Calculations on BHCl2* → BHCl* + Cl* on Mo(321) with harmonic transition-state theory on r²SCAN+rVV10//rev-vdW-DF2 (remark: the same calculation in rev-vdW-DF2 missed its lab check on barriers) yield a log10 k_fwd (s⁻¹) at 200 °C of 12.2, a log10 k_fwd (s⁻¹) at 300 °C of 12.4, a log10 k_fwd (s⁻¹) at 400 °C of 12.4, a common logarithm of the rate constant of the back reaction in s⁻¹ per site, at 300 °C and unit coverages of -1.1 and a common logarithm of the reaction probability per molecule striking the surface from the gas at 300 °C of 0.0. Calculations on the H-elimination step cyclo[C(CH2CH3)CH2CH2CH2CH]* → cyclo[C(CH2CH3)CH2CH2CHCH]* + H* on an Ru(0001) slab with harmonic transition-state theory on RPBE//rev-vdW-DF2 (remark: the reactant is unbound in this method, so this means little) yield a log10 k_fwd (s⁻¹) at 200 °C of 10.1, a log10 k_fwd (s⁻¹) at 300 °C of 10.6 and a log10 k_fwd (s⁻¹) at 400 °C of 11.0.